[DFT-r2SCAN] Zr_i in amorphous Ru72B28, relaxed from the largest voids, mean over sites (remark: a learned potential made the glass): Bader charge of Zr (at rest) = 1.70 e, Bader volume of Zr (at rest) = 12.0 Å³, magnetic moment of Zr (at rest) = 0 μB, distance from Zr to its nearest atom (at rest) = 2.46 Å
[DD-r²SCAN] monoclinic hafnia, In substituting for Hf neighboring Nb substituting for Hf, net spin 1 μB at charge -1 and 2 μB at charge -2, in a metastable form at charge -1 (remark: the pair isn't bound at some charges; the host also self-traps holes; such values missed their lab check): emission width at 0 K (hole capture at charge -2) = 0.56 eV
[DD-PBE0 on HSE06 geometries] alpha-aluminum oxide, Ta substituting for Al, charge -3, spin 1/2, about C1 symmetry, nucleus: Al with 6 O at 1.72 to 2.02 Å, 3.5 Å from the atom with the most spin (remark: this charge is never the stable one): quadrupole coupling eQVzz/h of ²⁷Al = -10.6 MHz, net spin on the atom (in its Voronoi cell) = 0.002 electrons
[DFT-r2SCAN] amorphous InGaZnO_x (In/Ga/Zn molar ratio 2/1/2), O atom (bonded to 3 In; 2.97 Å from the defect) at an O vacancy holding one H (charge +1; as H on metal; the missing O was bonded to 3 In and 1 Zn; nearest metals In at 1.8 Å, Zn at 2.0 Å, In at 2.2 Å, Ga at 3.5 Å and Zn at 3.7 Å) (remark: not checked against measurements; a learned potential made the glass; includes a lasting rearrangement of the glass; without the cell's charged background, about 0.2 eV higher per unit of positive charge; with the core hole its sign may differ): initial-state O 1s binding-energy shift (relative to its element's mean in the defect-free film) = -0.46 eV, initial-state O 1s binding-energy shift (relative to the same atom without the defect) = 0.12 eV
[harmonic transition-state theory on RPBE//rev-vdW-DF2] reaction Ir(hfac)(CO)2* → Ir(hfac)(CO)* + CO* on Ir(111) precovered with 5.6 NH per nm², 1.61 nm² cell, hfac: hexafluoroacetylacetonate (remark: the layer has a lower arrangement that the search missed; the barrier may be too high, as the path starts above the reactants' lowest state; counts from the reactant's rearranged layer; the top may be too high, as its layer is in a higher form than the reactant's; the search may have missed a lower arrangement of the layer; may be too fast, as any rise to the separated fragments isn't counted): log10 of the reaction probability per collision from the gas (300 °C, if the layer doesn't block it) = -9.0
[DFT-r2SCAN] antipolar Hf0.5Zr0.5O2 (orthorhombic, Pbca, No. 61) with cation-site occupancies of 3.12% La and 3.12% Gd and a compensating O-site vacancy fraction of 1.56%, stress-free, one quasi-random Hf15Zr15LaGdO63 cell (remark: not checked against measurements): shortest edge of the pseudocubic cell = 5.047 Å, middle edge of the pseudocubic cell = 5.117 Å, longest edge of the pseudocubic cell = 5.274 Å
[RPBE//rev-vdW-DF2] adsorbed Mo(CH2CHCHCH2)3 on Mo(110) with preadsorbed O at 11.4 atoms/nm², 1.75 nm² cell (remark: the same calculation in rev-vdW-DF2 missed its lab check on clean surfaces; the layer has a lower arrangement that the search missed): adsorption energy (negative if bound) = -0.15 eV
[PBEsol on HSE06 geometries] bixbyite In2O3 (Ia-3), N on O's site next to a vacancy of In, charge 0, spin 1, on the In site with 6 O at a mean 2.19 Å, about C1 symmetry, nucleus: In with 5 O at 2.13 to 2.17 Å and 1 N at 2.50 Å, 2.5 Å from the atom with the most spin (remark: the isotropic part lacks core polarization): isotropic ¹¹⁵In hyperfine coupling a = 144 MHz, axial ¹¹⁵In hyperfine coupling b (A∥ = a + 2b) = 10.5 MHz
[LDA on r²SCAN+rVV10 geometries] wurtzite AlN(0001) capacitor with short-circuited Pt(111) electrodes, 8 cation planes thick, fcc Pt strained to fit the film, abrupt single-domain model, with 1/3 H added for each outermost cation at its top interface, at the top electrode (remark: the same calculation in r2SCAN+rVV10 missed its lab check; an electrode reconstructed; includes any change in the interface's bonding): change in the electron barrier on polarization switching (pointing away from the electrode minus toward it) = 0.05 eV
[r²SCAN-D4/SMD//B3LYP-D4] In–O bond cleavage in InF2(H2O)-OIn(OH)2(H2O) (a cluster model of In2O3) by HF2⁻ in aqueous solution, 3 further explicit waters, etchant at 1 mol/L, a path on which the metal first binds the new group (remark: this method missed its lab check; includes the metal's uptake of water; the metal may hold too few waters; forms with a further bridge, which can be much lower, were left out): Gibbs energy of the reactant complex relative to the separated reactants (25 °C) = -99.1 kJ/mol, Gibbs energy of the second transition state relative to the separated reactants (In-F forms, 25 °C) = -77.3 kJ/mol, Gibbs energy of the third intermediate relative to the separated reactants (with the bond whole and a new group other than water on the metal, 25 °C) = -78.4 kJ/mol
[r²SCAN on r²SCAN+rVV10 geometries] amorphous phase of MgSiO3, one Kr atom, at one cell's bottleneck, in a ring of 2 Mg, 3 Si and 5 O atoms, centred 1.69 Å from the nearest atom of the undisturbed glass, closest contact Kr to O 2.57 Å (remark: not checked against measurements; a learned potential made the glass; bonds of the glass change; counted from a lower form of the glass): barrier to permeation (highest point of the easiest path through the glass, relative to the free gas) = 4.47 eV, barrier to diffusion (highest point of the easiest path through the glass, relative to the lowest site) = 4.12 eV
[rev-vdW-DF2 with spin-orbit coupling] bilayer of GaSe-type Ga2SSe (Se-Ga-Ga-S from the bottom) on GaS in AbbA BccB stacking, sites lettered from the bottom, anions in capitals, strained to a common lattice (remark: not checked against measurements): valence band maximum relative to the vacuum above (at Γ) = -6.171 eV, share of the valence band maximum on layer 1 from the bottom = 0.00 %, share of the valence band maximum on layer 2 from the bottom = 100 %, conduction band minimum relative to the vacuum above (at Γ) = -4.471 eV, share of the conduction band minimum on layer 1 from the bottom = 84 %, share of the conduction band minimum on layer 2 from the bottom = 16 %